Compound; System; Functional; Remark; Result
organosilicate glass (SiCOH) with CH3/Si = 2/3 (Si27C18O45H54 model); one HF molecule; r2SCAN on r2SCAN+rVV10 geometries; "not checked against measurements; the glass is a bond-switching model"; incorporation energy at the lowest-energy site (relative to the isolated gas species, negative if bound, median of 5 supercells) -0.45 eV
amorphous SiO2 with one OH group per six Si atoms (Si36O75H6 model); one CO molecule; r2SCAN+rVV10; "not checked against measurements; the glass is a bond-switching model"; "incorporation energy at the lowest-energy site (relative to the isolated gas species, negative if bound, median of 5 supercells) -0.34 eV; median of the minimum-energy-site solution energies of 5 cells (ZPVE included, free gas as reference, negative means bound) -0.30 eV"
hydrogenated amorphous silicon nitride (a-SiN:H, 20 at.% H, Si44N62H26 supercell); one CO2 molecule; PBE0-D3(BJ) on r2SCAN+rVV10 geometries; "not checked against measurements; the glass is a bond-switching model; for the intact gas, which may also react with the glass"; incorporation energy at the lowest-energy site (relative to the isolated gas species, negative if bound, median of 5 supercells) -0.18 eV
Nb2O5 with an amorphous structure; one Ar atom; r2SCAN+rVV10; "not checked against measurements; a learned potential made the glass"; "incorporation energy at the lowest-energy site (relative to the isolated gas species, negative if bound, median of 5 supercells) 0.05 eV; median of the minimum-energy-site solution energies of 5 cells (ZPVE included, free gas as reference, negative means bound) 0.07 eV"
amorphous Si36N22C28H54 (SiCN:H, [H] = 39 at.%); one NH3 molecule; rev-vdW-DF2 on r2SCAN+rVV10 geometries; "not checked against measurements; the glass is a bond-switching model"; incorporation energy at the lowest-energy site (relative to the isolated gas species, negative if bound, median of 5 supercells) -0.53 eV
amorphous Si46N32C26H28 (SiCN:H, [H] = 21 at.%); one H2 molecule; PBE0-D3(BJ) on r2SCAN+rVV10 geometries; "not checked against measurements; the glass is a bond-switching model; for the intact gas, which may also react with the glass"; incorporation energy at the lowest-energy site (relative to the isolated gas species, negative if bound, median of 5 supercells) -0.17 eV
borophosphosilicate glass with three B and two P to 14 Si (modelled as Si28B6P4O75); one NO molecule; r2SCAN+rVV10; "not checked against measurements; the glass is a bond-switching model; the search can miss sites where the gas takes an electron or reacts"; "incorporation energy at the lowest-energy site (relative to the isolated gas species, negative if bound, median of 5 supercells) -0.36 eV; median of the minimum-energy-site solution energies of 5 cells (ZPVE included, free gas as reference, negative means bound) -0.34 eV"
a-SiO2 after densification; one triplet O2 molecule; r2SCAN+rVV10; "not checked against measurements; the glass is a bond-switching model; the search can miss sites where the gas takes an electron or reacts"; "incorporation energy at the lowest-energy site (relative to the isolated gas species, negative if bound, median of 5 supercells) -0.14 eV; median of the minimum-energy-site solution energies of 5 cells (ZPVE included, free gas as reference, negative means bound) -0.10 eV"
HfSiO4 with an amorphous structure; one He atom; rev-vdW-DF2 on r2SCAN+rVV10 geometries; "not checked against measurements; a learned potential made the glass"; incorporation energy at the lowest-energy site (relative to the isolated gas species, negative if bound, median of 5 supercells) -0.06 eV
amorphous Ga2O3; one H2 molecule; rev-vdW-DF2 on r2SCAN+rVV10 geometries; "not checked against measurements; a learned potential made the glass; for the intact gas, which may also react with the glass; in some cells a lower site may be missing"; incorporation energy at the lowest-energy site (relative to the isolated gas species, negative if bound, median of 5 supercells) 0.15 eV
organosilicate glass (SiCOH) with CH2 as a quarter of its bridges (modelled as Si32C16O48H32); one Xe atom; PBE0-D3(BJ) on r2SCAN+rVV10 geometries; "not checked against measurements; the glass is a bond-switching model"; incorporation energy at the lowest-energy site (relative to the isolated gas species, negative if bound, median of 5 supercells) -0.42 eV
amorphous GeS2; one H2 molecule; r2SCAN on r2SCAN+rVV10 geometries; "not checked against measurements; a learned potential made the glass"; incorporation energy at the lowest-energy site (relative to the isolated gas species, negative if bound, median of 5 supercells) -0.02 eV
hydrogenated amorphous carbon (a-C:H) with 36% H (modelled as C96H54); one Ar atom; rev-vdW-DF2 on r2SCAN+rVV10 geometries; "not checked against measurements; the glass is a bond-switching model"; incorporation energy at the lowest-energy site (relative to the isolated gas species, negative if bound, median of 5 supercells) -0.24 eV
ZrO2 with an amorphous structure; one N2 molecule; r2SCAN on r2SCAN+rVV10 geometries; "not checked against measurements; a learned potential made the glass; for the intact gas, which may also react with the glass"; incorporation energy at the lowest-energy site (relative to the isolated gas species, negative if bound, median of 5 supercells) 1.46 eV
amorphous HfO2; one H2O molecule; rev-vdW-DF2 on r2SCAN+rVV10 geometries; "not checked against measurements; a learned potential made the glass; for the intact gas, which may also react with the glass"; incorporation energy at the lowest-energy site (relative to the isolated gas species, negative if bound, median of 5 supercells) -0.34 eV
amorphous InGaZnO4; one H2 molecule; r2SCAN+rVV10; "not checked against measurements; a learned potential made the glass; for the intact gas, which may also react with the glass; in some cells the energy may include a settling of the glass"; "incorporation energy at the lowest-energy site (relative to the isolated gas species, negative if bound, median of 5 supercells) 0.19 eV; median of the minimum-energy-site solution energies of 5 cells (ZPVE included, free gas as reference, negative means bound) 0.32 eV"
amorphous Al2O3; one Kr atom; r2SCAN on r2SCAN+rVV10 geometries; "not checked against measurements; a learned potential made the glass"; incorporation energy at the lowest-energy site (relative to the isolated gas species, negative if bound, median of 5 supercells) 2.05 eV
SiBCN glass (H atomic fraction 8%, model stoichiometry Si28B24N54C8H10); one NH3 molecule; PBE0-D3(BJ) on r2SCAN+rVV10 geometries; "not checked against measurements; the glass is a bond-switching model; for the intact gas, which may also react with the glass; in some cells counted from a lower form of the glass"; incorporation energy at the lowest-energy site (relative to the isolated gas species, negative if bound, median of 5 supercells) -1.44 eV
sp²-bonded amorphous phase of BN; one Cl2 molecule; PBE0-D3(BJ) on r2SCAN+rVV10 geometries; "not checked against measurements; the glass is a bond-switching model; for the intact gas, which may also react with the glass"; incorporation energy at the lowest-energy site (relative to the isolated gas species, negative if bound, median of 5 supercells) -0.46 eV
Si3N4 with an amorphous structure; one He atom; r2SCAN on r2SCAN+rVV10 geometries; "not checked against measurements; a learned potential made the glass"; incorporation energy at the lowest-energy site (relative to the isolated gas species, negative if bound, median of 5 supercells) 0.17 eV
hydrogenated amorphous silicon, with 10% H (modelled as H12Si108); one HF molecule; r2SCAN+rVV10; "not checked against measurements; a learned potential made the glass; for the intact gas, which may also react with the glass"; "incorporation energy at the lowest-energy site (relative to the isolated gas species, negative if bound, median of 5 supercells) -0.36 eV; median of the minimum-energy-site solution energies of 5 cells (ZPVE included, free gas as reference, negative means bound) -0.33 eV"
AlN with an amorphous structure; one N2 molecule; rev-vdW-DF2 on r2SCAN+rVV10 geometries; "not checked against measurements; a learned potential made the glass; for the intact gas, which may also react with the glass; in some cells the gas is partly an ion, which semilocal DFT favours"; incorporation energy at the lowest-energy site (relative to the isolated gas species, negative if bound, median of 5 supercells) 2.40 eV
FSG (SiOF) with 7 at.% F (modeled as Si36F8O68); one Ar atom; rev-vdW-DF2 on r2SCAN+rVV10 geometries; "not checked against measurements; the glass is a bond-switching model"; incorporation energy at the lowest-energy site (relative to the isolated gas species, negative if bound, median of 5 supercells) -0.23 eV
SiOCN glass (H atomic fraction 11%, model stoichiometry Si40O40N18C10H14); one CO2 molecule; r2SCAN+rVV10; "not checked against measurements; the glass is a bond-switching model; for the intact gas, which may also react with the glass"; "incorporation energy at the lowest-energy site (relative to the isolated gas species, negative if bound, median of 5 supercells) -0.54 eV; median of the minimum-energy-site solution energies of 5 cells (ZPVE included, free gas as reference, negative means bound) -0.51 eV"